Calculated properties

Task: estimate the DFT (LDA) result for a free-standing 2D crystal of HfTaS2Se2 (C2/m, monoclinic) (4 layers).
Answer: density of states within about 0.2 eV of the Fermi level 0.400 states/eV per atom

Q: What does HSEsol+SOC give for Ba2LaAu (110) (P4mm, tetragonal) (5.5 Å film)?
A: The density of states within about 0.2 eV of the Fermi level is 1.026 states/eV per atom.

Task: estimate the mBEEF result for HfTiMoNi (F-43m, cubic).
Answer: density of states within about 0.2 eV of the Fermi level 0.483 states/eV per atom and mean Fermi velocity 3.309 10⁵ m/s

Task: estimate the rev-vdW-DF2 result for ZrSnS3Se (Cm).
Answer: density of states within about 0.2 eV of the Fermi level 0.178 states/eV per atom

Q: What does DFT-HSE06 give for the (110) surface of Ag6ZnSn2 (Immm) (8.5 Å film) (remark: doubtful)?
A: The density of states within about 0.2 eV of the Fermi level is 0.274 states/eV per atom.

Task: estimate the DFT-r2SCAN result for W5Mo4 (100) (C2/m, monoclinic) (14.1 Å film).
Answer: density of states within about 0.2 eV of the Fermi level 0.800 states/eV per atom

Task: estimate the v2-sregTM result for the (001) surface of Pd2Ag5 (C2/c) (11.0 Å film) (remark: doubtful).
Answer: density of states within about 0.2 eV of the Fermi level 0.312 states/eV per atom

Task: estimate the r²SCAN+rVV10 result for WRh (110) (P4/mmm, tetragonal) (11.6 Å film).
Answer: density of states within about 0.2 eV of the Fermi level 0.735 states/eV per atom

Task: estimate the DFT (LDA) result for VMo4 (001) (C2/m, monoclinic) (5.3 Å film).
Answer: density of states within about 0.2 eV of the Fermi level 1.026 states/eV per atom

Task: estimate the DFT-r2SCAN result for the (110) surface of RuPd5GeSi2 (Amm2) (6.9 Å film).
Answer: density of states within about 0.2 eV of the Fermi level 0.461 states/eV per atom

Task: estimate the DFT-HSE06 result for Ti2Rh (001) (Cmcm, orthorhombic) (6.5 Å film).
Answer: density of states within about 0.2 eV of the Fermi level 0.874 states/eV per atom

Q: What does r²SCAN+SOC give for the (101) surface of Nb3B2 (P4/mbm) (8.7 Å film)?
A: The density of states within about 0.2 eV of the Fermi level is 0.537 states/eV per atom.

Task: estimate the r²SCAN+rVV10 result for TiCoAs (010) (Pnma, orthorhombic) (3.7 Å film).
Answer: density of states within about 0.2 eV of the Fermi level 1.043 states/eV per atom

Task: estimate the DFT-PBEsol result for Ni3Cu2Ga (010) (Cmmm, orthorhombic) (10.9 Å film).
Answer: density of states within about 0.2 eV of the Fermi level 0.629 states/eV per atom

Task: estimate the r²SCAN+SOC result for HfZrAuAg (110) (P4mm, tetragonal) (4.9 Å film).
Answer: density of states within about 0.2 eV of the Fermi level 0.928 states/eV per atom

Task: estimate the DFT-PBEsol result for Sc2Rh4Pt2B (I4/mmm, tetragonal).
Answer: density of states within about 0.2 eV of the Fermi level 0.705 states/eV per atom, shear modulus (Hill average) 99.93 GPa, Young's modulus (Hill average) 260.9 GPa, elastic constant C11 370.9 GPa, elastic constant C12 132.3 GPa and elastic constant C13 164.7 GPa

Q: What does DFT-r2SCAN give for Sc2Hf2Co3 (R-3m, rhombohedral)?
A: The density of states within about 0.2 eV of the Fermi level is 0.362 states/eV per atom.

Task: estimate the vdW-DF3-opt2 result for W7Ag (Cmmm).
Answer: density of states within about 0.2 eV of the Fermi level 0.501 states/eV per atom

Task: estimate the r²SCAN+SOC result for LaYAgAl (110) (P4mm, tetragonal) (5.0 Å film).
Answer: density of states within about 0.2 eV of the Fermi level 1.142 states/eV per atom

Task: estimate the DFT-r2SCAN result for SrIrCuZn (11-20) (R3m, rhombohedral) (6.4 Å film).
Answer: density of states within about 0.2 eV of the Fermi level 0.487 states/eV per atom

Task: estimate the DFT-r2SCAN result for the (001) surface of FeAs4 (C2/m) (9.3 Å film).
Answer: density of states within about 0.2 eV of the Fermi level 0.495 states/eV per atom

Task: estimate the DFT (LDA) result for V2IrTe6 (110) (C2/m, monoclinic) (7.7 Å film).
Answer: density of states within about 0.2 eV of the Fermi level 0.728 states/eV per atom, spin polarisation near the Fermi level 39.65 % and largest spin moment on one atom 1.282 μB

Q: What does DFT-r2SCAN give for Au3Sn4 (C2/m)?
A: The density of states within about 0.2 eV of the Fermi level is 0.363 states/eV per atom, the shear modulus (Hill average) is 16.16 GPa, the Young's modulus (Hill average) is 45.40 GPa, the Poisson's ratio (Hill average) is 0.405, the longitudinal speed of sound in a polycrystal is 3.094 km/s and the transverse speed of sound in a polycrystal is 1.239 km/s.

Q: What does DFT-HSE06 give for V2Rh3 (010) (Immm, orthorhombic) (3.6 Å film)?
A: The density of states within about 0.2 eV of the Fermi level is 0.507 states/eV per atom.